PBEsol on HSE06 geometries run on SiO2 on Si(110), Si dangling bond (backed by two O and one Si) with B in place of the Si (charge 0; 1.0 Å into the amorphous SiO2 from the interface; nearest its centre are B at 0.0 Å, O at 1.4 Å and O at 1.4 Å) in a stack (remark: atoms' shifts narrowly missed their lab check; one small model of the interface) finished: average initial-state Si 2p BE shift due to the defect for 2 atoms 3.6 Å from its center = -0.01 eV, defect-induced O 1s BE shift in the initial-state approximation (one atom, 3.6 Å from the defect center) = 0.04 eV, defect-induced O 1s BE shift in the initial-state approximation (one atom, 3.7 Å from the defect center) = 0.03 eV, defect-induced Si 2p BE shift in the initial-state approximation (one atom, 3.8 Å from the defect center) = -0.01 eV, defect-induced O 1s BE shift in the initial-state approximation (one atom, 3.9 Å from the defect center) = -0.01 eV, initial-state O 1s core-electron binding energy shift (ΔCEBE) induced by the defect on one atom lying 4.0 Å from its centre, the lower in value of 2 classes at that radius = 0.09 eV
PBEsol on HSE06 geometries run on Si3N4 on Si(001), interstitial H (charge +1; 4.2 Å into the amorphous Si3N4 from the interface; nearest its centre are H at 0.0 Å, N at 1.0 Å and N at 2.1 Å) in a stack (remark: atoms' shifts narrowly missed their lab check; one small model of the interface) finished: initial-state ΔBE(Si 2p) due to the defect (single atom, 2nd highest ΔBE of 3 site types 2.8 Å from defect center) = 0.45 eV, initial-state Si 2p core-level shift (CLS) in binding energy due to the defect for a single atom at 2.8 Å from its centre (highest in value of 3 inequivalent sites there) = 0.61 eV, defect-induced N 1s BE shift in the initial-state approximation (one atom, 2.9 Å from the defect center) = 0.29 eV, defect-induced N 1s BE shift in the initial-state approximation (one atom, 3.0 Å from the defect center) = 0.13 eV, defect-induced N 1s BE shift in the initial-state approximation (one atom, 3.1 Å from the defect center) = 0.69 eV, defect-induced Si 2p BE shift in the initial-state approximation (one atom, 3.2 Å from the defect center) = 0.38 eV
PBEsol on HSE06 geometries run on SiO2/strained-Si0.5Ge0.5(001) (in-plane lattice constant of Si), interstitial H (charge +1; 0.4 Å into the amorphous SiO2 from the interface; nearest its centre are H at 0.0 Å, Si at 1.5 Å and O at 2.4 Å) in a stack (remark: atoms' shifts narrowly missed their lab check; one small model of the interface; the alloy is an ordered stand-in; includes a wider rearrangement of the stack) finished: defect-induced Si 2p BE shift in the initial-state approximation (one atom, 1.5 Å from the defect center) = 0.60 eV, defect-induced O 1s BE shift in the initial-state approximation (one atom, 2.4 Å from the defect center) = 0.67 eV, defect-induced O 1s BE shift in the initial-state approximation (one atom, 2.5 Å from the defect center) = 0.56 eV, defect-induced O 1s BE shift in the initial-state approximation (one atom, 2.6 Å from the defect center) = 2.39 eV, defect-induced O 1s BE shift in the initial-state approximation (one atom, 2.7 Å from the defect center) = 0.41 eV, defect-induced O 1s BE shift in the initial-state approximation (one atom, 2.9 Å from the defect center) = 0.35 eV
PBEsol on HSE06 geometries run on SiO2 (nitrided) on SiC (4H polytype, polar planes), O vacancy (charge 0; 5.4 Å into the amorphous SiO2 from the interface at the C face (000-1) of 4H-SiC; nearest its centre are Si at 1.4 Å, Si at 1.4 Å and O at 2.2 Å) in a stack (remark: atoms' shifts narrowly missed their lab check; one small model of the interface) finished: defect-induced Si 2p BE shift in the initial-state approximation (one atom, 3.5 Å from the defect center) = 0.01 eV, defect-induced Si 2p BE shift in the initial-state approximation (one atom, 3.7 Å from the defect center) = 0.08 eV, defect-induced O 1s BE shift in the initial-state approximation (one atom, 3.8 Å from the defect center) = 0.02 eV, defect-induced O 1s BE shift in the initial-state approximation (one atom, 3.9 Å from the defect center) = -0.04 eV, defect-induced Si 2p BE shift in the initial-state approximation (one atom, 4.0 Å from the defect center) = 0.06 eV, defect-induced O 1s BE shift in the initial-state approximation (one atom, 4.1 Å from the defect center) = -0.07 eV
PBEsol on HSE06 geometries run on layer of (001)-oriented m-HfO2 with an amorphous SiO2 underlayer, O vacancy with added N (charge -1; 0.3 Å into the monoclinic HfO2 from the interface; nearest its centre are N at 0.0 Å, Si at 1.7 Å and Hf at 2.1 Å) in a stack (remark: atoms' shifts narrowly missed their lab check; one small model of the interface) finished: defect-induced Si 2p BE shift in the initial-state approximation (one atom, 1.7 Å from the defect center) = -0.94 eV, initial-state Hf 4f core-electron binding energy shift (ΔCEBE) induced by the defect on one atom lying 2.1 Å from its centre, the lower in value of 2 classes at that radius = -0.73 eV, defect-induced initial-state Hf 4f binding-energy shift for one atom 2.1 Å from the defect center (higher-valued of 2 site types at that distance) = -0.61 eV, defect-induced O 1s BE shift in the initial-state approximation (one atom, 2.6 Å from the defect center) = -0.69 eV, defect-induced O 1s BE shift in the initial-state approximation (one atom, 2.7 Å from the defect center) = -0.49 eV, defect-induced O 1s BE shift in the initial-state approximation (one atom, 2.8 Å from the defect center) = -0.33 eV
PBEsol on r²SCAN geometries run on amorphous SiO2 between Mo(110) electrodes with 1.8 more O per nm², interstitial B (1.7 Å into the amorphous SiO2 from the electrode's outer plane; nearest its centre are B at 0.0 Å, O at 1.4 Å and O at 1.4 Å) in a stack (remark: atoms' shifts narrowly missed their lab check; one small model of the interface; the stack has a lower, rebuilt form; includes a wider rearrangement of the stack) finished: defect-induced Si 2p BE shift in the initial-state approximation (one atom, 2.9 Å from the defect center) = 0.67 eV, defect-induced Mo 3d BE shift in the initial-state approximation (one atom, 3.1 Å from the defect center) = 0.07 eV, defect-induced O 1s BE shift in the initial-state approximation (one atom, 3.4 Å from the defect center) = 0.46 eV, initial-state O 1s core-electron binding energy shift (ΔCEBE) induced by the defect on one atom lying 3.6 Å from its centre, the lower in value of 2 classes at that radius = -0.15 eV, defect-induced initial-state O 1s binding-energy shift for one atom 3.6 Å from the defect center (higher-valued of 2 site types at that distance) = 0.41 eV, initial-state O 1s core-electron binding energy shift (ΔCEBE) induced by the defect on one atom lying 3.7 Å from its centre, the lower in value of 2 classes at that radius = 0.07 eV
PBEsol on HSE06 geometries run on SiO2 over Si3N4, Si dangling bond (backed by three N) with Al in place of the Si (charge -1; spin moment 1 μB; 2.1 Å into the amorphous Si3N4 from the interface; nearest its centre are Al at 0.0 Å, N at 1.8 Å and N at 1.9 Å) in a stack (remark: atoms' shifts narrowly missed their lab check; one small model of the interface) finished: initial-state ΔBE(Si 2p) due to the defect (single atom, 2nd highest ΔBE of 3 site types 3.2 Å from defect center) = -0.88 eV, initial-state Si 2p core-level shift (CLS) in binding energy due to the defect for a single atom at 3.2 Å from its centre (highest in value of 3 inequivalent sites there) = -0.82 eV, defect-induced O 1s BE shift in the initial-state approximation (one atom, 3.4 Å from the defect center) = -0.64 eV, defect-induced N 1s BE shift in the initial-state approximation (one atom, 3.4 Å from the defect center) = -0.68 eV, initial-state N 1s core-electron binding energy shift (ΔCEBE) induced by the defect on one atom lying 3.5 Å from its centre, the lower in value of 2 classes at that radius = -0.68 eV, defect-induced initial-state N 1s binding-energy shift for one atom 3.5 Å from the defect center (higher-valued of 2 site types at that distance) = -0.53 eV
PBEsol on HSE06 geometries run on amorphous Al2O3 on amorphous SiO2, interstitial H (charge -1; 4.5 Å into the amorphous SiO2 from the interface; nearest its centre are H at 0.0 Å, Si at 1.5 Å and O at 2.3 Å) in a stack (remark: atoms' shifts narrowly missed their lab check; one small model of the interface) finished: defect-induced Si 2p BE shift in the initial-state approximation (one atom, 1.5 Å from the defect center) = -1.98 eV, initial-state O 1s core-electron binding energy shift (ΔCEBE) induced by the defect on one atom lying 2.3 Å from its centre, the lower in value of 2 classes at that radius = -2.32 eV, defect-induced initial-state O 1s binding-energy shift for one atom 2.3 Å from the defect center (higher-valued of 2 site types at that distance) = -2.21 eV, initial-state contribution to the defect-induced O 1s binding-energy shift ΔE_B of an individual atom 2.7 Å from the defect center (algebraically 3rd highest of 3 distinct shifts at that distance) = -1.81 eV, initial-state ΔBE(O 1s) due to the defect (single atom, 2nd highest ΔBE of 3 site types 2.7 Å from defect center) = -1.61 eV, initial-state O 1s core-level shift (CLS) in binding energy due to the defect for a single atom at 2.7 Å from its centre (highest in value of 3 inequivalent sites there) = -0.79 eV